At the rev-vdW-DF2 level, Rh(C₂H₄) on the Al/Rh-terminated (110) surface of RhAl at an initial Al(CH₃) coverage of 4.0 nm⁻² (cell cross-section 1.01 nm^2) shows a nearest-neighbour Rh_ads–Al_surf distance of 2.54 Å, a shortest bond between an Rh atom of the adsorbate and an Rh atom of the surface of 2.95 Å, a d(Rh–C) in the adsorbate of 2.20 Å, a longest C-H bond length in the adsorbate of 1.10 Å and a d(C–C) in the adsorbate of 1.41 Å.
At the rev-vdW-DF2 level, the Rh(C₂H₄)₂(acac) adsorbate on Rh(111) in the presence of 11.4 pre-adsorbed Al atoms per nm² (1.57 nm² cell, acac: acetylacetonate) (remark: the surface itself rearranges; it may split as it lands; the layer has a lower arrangement that the search missed; the search may have missed a lower arrangement of the layer) shows a nearest-neighbour Rh_ads–Al_surf distance of 2.51 Å, a nearest-neighbour C_ads–Al_surf distance of 1.99 Å, a nearest-neighbour O_ads–Al_surf distance of 1.83 Å, a longest Rh-C bond length in the adsorbate of 2.22 Å, a longest C–C bond in the adsorbed species of 1.53 Å and a longest C-O bond length in the adsorbate of 1.50 Å.